compound, space group, system, method, remark, result
cubic diindium trioxide, -, "Hf_In-N_O complex, charge 0, C1 symmetry", PBEsol at r2SCAN's lattice, -, bond length N-Hf (at the defect) 2.075 Å
isolated slab with 6 metal-atom layers built from bulk P21/c ZrO2 in the (111) orientation, -, "bare, doped with 1 Ge for Zr per 49 Å² cell, dopants in the middle layers", LDA on r2SCAN+rVV10 geometries, not checked against measurements, solution energy (taking up rutile GeO2 and giving off monoclinic ZrO2) 1.142 eV per Ge; magnitude of the change on doping in the vacuum-level step 0.19 eV
α-cristobalite SiO2(101) slab bearing 4.9 single silanols (≡Si-OH) per square nanometer of surface, -, "band of the wag of CH2 bonded to C and N (one mode per cell) at the reacting site before the step O-Hf(NEtMe)(OH)2* + H2O → O-Hf(OH)3* + HNEtMe (earlier: Hf(NEtMe)4 binds at O-H and loses NEtMe as HNEtMe, then H2O replaces the grafted group's NEtMe with OH, releasing HNEtMe (twice)), 1.6 nm² cell", PBEsol, such values missed their lab check in r2SCAN+rVV10, harmonic wavenumber 1315 cm-1
intermediate in the aqueous cleavage of the Si-Si bond of Si(SiH3)3-SiH3 (a cluster model of silicon) by F⁻ with NH4⁺, -, "3 further explicit waters, etchant at 1 mol/L, its parts already together, direct path with no adduct; at this point: with the bond broken and a new group on the center", ωB97M-V/SMD//B3LYP-D4, -, Si-Si Wiberg bond order (bond to the leaving group) 0.07; intrinsic atomic orbital charge on the central Si 0.47 e; intrinsic atomic orbital charge on the leaving Si -0.20 e; Si-F Wiberg bond order (new bond) 0.51
interstitial hydrogen in amorphous indium gallium zinc oxide (In:Ga:Zn = 5:1:3), -, 168-atom sample no. 2, r2SCAN + transition-state theory, a learned potential made the glass; not checked against measurements, ratio of the proton's diffusivity to the deuteron's (at 100 °C) 2.2; ratio of the proton's diffusivity to the deuteron's (at 200 °C) 1.8; ratio of the proton's diffusivity to the deuteron's (at 300 °C) 1.6
inward migration of O at the RuAl(100) surface with Al termination, -, "the most weakly bound atom of an adsorbed layer of 9.8 O atoms/nm² (7 per cell), with the others left on the surface, from its most stable site on the surface to that up to 2.15 Å deep", RPBE on rescaled rev-vdW-DF2 geometries, "not checked against measurements; the layer reconstructs the surface, and other reconstructions may be lower; a whole plane shifted sideways, so it may depend on the slab's size; the saddle leads to a state with another adatom moved", overall barrier (without zero-point energy) 1.04 eV
"a-Si3N4 with mixed NH2/NH termination (restructured, HF uptake of 3.4 molecules nm⁻²)", -, 1.16 nm² cell, r2SCAN+rVV10, "a rebuilt layer, which a real surface needn't reach; from a provisional projection; one patch of a glass that a learned potential made; the starting surface has a lower form", mean ICOHP of the intact back bonds to N before the modification (lifted surface Si bonded to 1 F of the added atoms) -8.01 eV; mean ICOHP of the intact back bonds to N after the modification (lifted surface Si bonded to 1 F of the added atoms) -8.13 eV
tantalum disilicide, P6222, "oxygen trapped by the tantalum vacancy, O next to 3 Si", r2SCAN, not checked against measurements, "binding energy of interstitial O to the vacancy (positive if they attract, without zero-point energy) 1.79 eV; binding energy of interstitial O to the vacancy (positive if they attract, with zero-point energy) 1.79 eV"
baddeleyite (zirconium(IV) oxide), -, "N_O-Ta_Zr complex, charge +1, spin 1/2, on the O site with 3 Zr at a mean 2.09 Å, about C1 symmetry, nucleus: O with 3 Zr at 2.03 to 2.18 Å, 2.81 Å from the atom with the most spin", DD-PBE0 on HSE06 geometries, this charge is never the stable one, isotropic ¹⁷O hyperfine coupling a -8.85 MHz; axial ¹⁷O hyperfine coupling b (A∥ = a + 2b) -5.02 MHz; quadrupole coupling eQVzz/h of ¹⁷O -0.79 MHz; net spin on the atom (in its Voronoi cell) 0.029 electrons
zinc-blende SiGe, -, "point defect Ag_Si, an ordered alloy, charge -1, spin 1, about C3v symmetry, nucleus: Ge with 4 Si at 2.39 to 2.40 Å, 6.12 Å from the atom with the most spin, mean of 3 alike", HSE06, the ground state is unsure, net spin on the atom (in its Voronoi cell) 0.020 electrons; net s spin on the atom (in its PAW sphere) 0.002 electrons; net p spin on the atom (in its PAW sphere) 0.011 electrons; net d spin on the atom (in its PAW sphere) 0.001 electrons
bare MgO(100), -, "C atom (bonded to N and 3 C; one of 2 alike) of intact adsorbed W(NtBu)2(NMe2)2, coverage 0.57 per nm²", r2SCAN ΔSCF on r2SCAN+rVV10 geometries, "its lab check passed, but had no case like this", "core-level C 1s binding energy (from the vacuum level of the adsorbate-free surface, calibrated to one measured line) 290.72 eV"
OH-terminated anatase TiO2(001) with 4.7 terminal OH groups per nm², -, "reaction O-H* + TiCp2Me2 → O-Ti(C5H5)2Me* + CH4 (first ligand exchange), 1.28 nm² cell", r2SCAN+rVV10, -, zero-point correction to the activation barrier (from the adsorbed state) -0.10 eV; zero-point correction to the transition-state energy (relative to the separated reactants) -0.08 eV; zero-point correction to the adsorption energy before reaction 0.02 eV; zero-point correction to the reaction energy (from the separated reactants to the separated products) -0.02 eV